hydroxylated (101) surface of α-cristobalite SiO2, 4.9 OH nm⁻², all single silanols, reaction O-Ru(C5H5)* + H2O → O-Ru(OH)* + CpH (co-reactant's ligand exchange; following O-H* + RuCp2 → O-Ru(C5H5)* + CpH; the grafted Ru is bonded to one O and one OH of the surface), 1.63 nm² cell / HSE06-D3(BJ)//r2SCAN+rVV10 (remark: r2SCAN+rVV10 missed its lab check on barriers; a lower path may exist; a spin crossing wasn't calculated) / forward reaction barrier from the adsorbed state 1.65 eV / relative energy of the transition state (zero = separated reactants) 0.70 eV / barrier for the back reaction out of an intermediate 0.49 eV / overall reaction barrier, maximum energy rise from any state to a subsequent state, including product desorption 3.29 eV
Cl-capped silicon (100)-(2×1) surface, one Cl on each atom of the dimers, reaction Cl* + aniline → NHPh* + HCl, 1.18 nm² cell / optB88-vdW//r2SCAN+rVV10 (remark: r2SCAN+rVV10 missed its lab check on barriers; the saddle may be that of another motion) / transition-state energy relative to the adsorbed state 0.84 eV / ΔETS (vs. separated reactants) 0.34 eV